Calculated properties

AlTaO4 (space group I4_1/a, No. 88)
functional: revTPSS
remark: doubtful: it includes the strain energy of another functional's geometry
E_f: -2.88 eV per atom

HfSnS4 (space group C2/c)
functional: SCAN
remark: doubtful: it includes the strain energy of another functional's geometry
E_f: -0.96 eV per atom

ordered In0.5Ga0.5P0.75Sb0.25 (space group P3m1, No. 156)
functional: DFT-LDA
remark: doubtful: it includes the strain energy of another functional's geometry
E_f: -0.14 eV per atom

ordered Zr0.5Hf0.5N (space group Pmmn, No. 59)
functional: WC
remark: doubtful: it includes the strain energy of another functional's geometry
E_f: -1.90 eV per atom

CuZn2ScS4 (space group I-42m, No. 121)
functional: PW91
remark: doubtful: it includes the strain energy of another functional's geometry
E_f: -0.98 eV per atom

ordered InSe0.75S0.25 (space group P-6m2, No. 187)
functional: PBE+D3(BJ)
E_f: -0.51 eV per atom

ScMg2TaO6 (space group Pmm2, No. 25)
functional: DFT-LDA
remark: doubtful: it includes the strain energy of another functional's geometry
E_f: -3.04 eV per atom

LaLuO3 (space group P-3m1, No. 164)
functional: MACE-MPA-0+D3(BJ) (machine-learned potential)
E_f: -3.70 eV per atom

CaMg4Ta (space group P-6m2, No. 187)
functional: MACE-MPA-0 (machine-learned potential)
E_f: 0.26 eV per atom

RbAu4Tl6 (space group P-6m2, No. 187)
functional: DFT (PBEsol)
E_f: -0.10 eV per atom

LaRu3Pb2 (space group P6/mmm, No. 191)
functional: SevenNet-l3i5 (machine-learned potential)
E_f: 0.19 eV per atom

InGaAsBi (space group Cm, No. 8)
functional: WC
remark: doubtful: it includes the strain energy of another functional's geometry
E_f: -0.06 eV per atom

CuRuIrNi (space group F-43m, No. 216)
functional: vdW-DF-cx
remark: doubtful: it includes the strain energy of another functional's geometry
E_f: 0.29 eV per atom

NbMoS4, freestanding sheet
functional: RPBE
E_f: -0.95 eV per atom

NiAs-type ScTe (space group P6_3/mmc, No. 194)
functional: PET-MAD-S 1.6 (machine-learned potential)
E_f: -1.36 eV per atom

Hf2ZrGeO8 (space group Pmm2, No. 25)
functional: DFT (PBEsol)
E_f: -3.01 eV per atom